Calculated properties

| Crystal | Case | Functional | Remark | Core-level Ru 3d5/2 binding energy (from the Fermi level, calibrated to one measured line) [eV] | Core-level Ru 3d5/2 binding-energy shift (relative to the substrate's own line) [eV] |
|---|---|---|---|---|---|
| (2×2)-O_hcp/Ru(0001) at θ_O = 0.25 | surface Ru atom (bonded to 9 Ru, and to N of the adsorbate; 1.1 Å below the adsorbate-free surface's top heavy atom) beside the adsorbed product of the step SiMe3(NMe2) → SiMe3* + NMe2*, coverage 0.99 per nm² | PBEsol ΔSCF on r2SCAN+rVV10 geometries | its lab check passed, but had no case like this; the product may have lower forms | 279.92 | -0.07 |